Calculated properties

1. rhombohedral zinc gallium chromium selenide Zn2GaCr3Se8 in R-3m: r²SCAN mean on site force constant (Zn) 88 N/m, mean on site force constant (Ga) 96 N/m, mean on site force constant (Cr) 172 N/m, mean on site force constant (Se) 135 N/m
2. monoclinic RhAsP in P21/c: r²SCAN mean on site force constant (Rh) 297 N/m, mean on site force constant (As) 202 N/m, mean on site force constant (P) 233 N/m
3. orthorhombic cesium cobalt sulfide Cs2Co3S4 in Ibam: r²SCAN mean on site force constant (Cs) 32 N/m, mean on site force constant (Co) 125 N/m, mean on site force constant (S) 114 N/m
4. pyrochlore Ca2Sb2O7: r²SCAN mean on site force constant (Ca) 127 N/m, mean on site force constant (Sb) 593 N/m, mean on site force constant (O) 228 N/m